First-principles data

formula & space group & method & formation energy from the elements [eV atom⁻¹] \\
\hline
AlLa2RuS6 & P4/mmm & DFT (LDA) & -1.31 \\